Computed values

We ran DFT (r2SCAN) on Al5Ga7 (#12) and found that its mean Bader basin volume V_Bader of Ga is 18.5 Å3 and its mean Bader basin volume V_Bader of Al is 14.6 Å3.
We ran DFT (r2SCAN) on Ca3Mg3Zn (P21/m) and found that its mean Bader basin volume V_Bader of Ca is 18.6 Å3, its mean Bader basin volume V_Bader of Mg is 31.2 Å3 and its mean Bader basin volume V_Bader of Zn is 52.6 Å3.
We ran DFT (r2SCAN) on La2Rh4IrB4 (Fmmm) and found that its mean Bader basin volume V_Bader of La is 19.5 Å3, its mean Bader basin volume V_Bader of Rh is 16.0 Å3, its mean Bader basin volume V_Bader of Ir is 19.6 Å3 and its mean Bader basin volume V_Bader of B is 8.6 Å3.
We ran DFT (r2SCAN) on Ir7Zr4Si6 (#229) and found that its mean Bader basin volume V_Bader of Zr is 12.4 Å3, its mean Bader basin volume V_Bader of Ir is 19.7 Å3 and its mean Bader basin volume V_Bader of Si is 12.4 Å3.
When IrCo7 (#225) is calculated with DFT (r2SCAN), the mean Bader basin volume V_Bader of Co is 10.8 Å3 and the mean Bader basin volume V_Bader of Ir is 16.7 Å3.
We ran DFT (r2SCAN) on TiNiP (P21/m) and found that its mean Bader basin volume V_Bader of Ti is 9.5 Å3, its mean Bader basin volume V_Bader of Ni is 11.3 Å3 and its mean Bader basin volume V_Bader of P is 16.3 Å3.
When Zn5Rh2La4 (#10) is calculated with DFT (r2SCAN), the mean Bader basin volume V_Bader of La is 23.7 Å3, the mean Bader basin volume V_Bader of Rh is 23.2 Å3 and the mean Bader basin volume V_Bader of Zn is 23.5 Å3.
When MgV2O4 (Pbcm) is calculated with r²SCAN+U, the mean Bader basin volume V_Bader of Mg is 4.8 Å3, the mean Bader basin volume V_Bader of V is 7.7 Å3 and the mean Bader basin volume V_Bader of O is 11.8 Å3.
When TiAsO4 (#8) is calculated with r²SCAN+U, the mean Bader basin volume V_Bader of Ti is 7.1 Å3, the mean Bader basin volume V_Bader of As is 12.8 Å3 and the mean Bader basin volume V_Bader of O is 14.5 Å3.
We ran DFT (r2SCAN) on Pt4Pd5Sc4 (#87) and found that its mean Bader basin volume V_Bader of Sc is 9.8 Å3, its mean Bader basin volume V_Bader of Pd is 17.8 Å3 and its mean Bader basin volume V_Bader of Pt is 20.8 Å3.
We ran DFT (r2SCAN) on AlBC (#187) and found that its mean Bader basin volume V_Bader of Al is 11.6 Å3, its mean Bader basin volume V_Bader of B is 2.6 Å3 and its mean Bader basin volume V_Bader of C is 14.6 Å3.
We ran r²SCAN+U on NiMoO(PO4)2 (Pnma) and found that its mean Bader basin volume V_Bader of Ni is 9.0 Å3, its mean Bader basin volume V_Bader of Mo is 8.7 Å3, its mean Bader basin volume V_Bader of P is 2.8 Å3 and its mean Bader basin volume V_Bader of O is 15.9 Å3.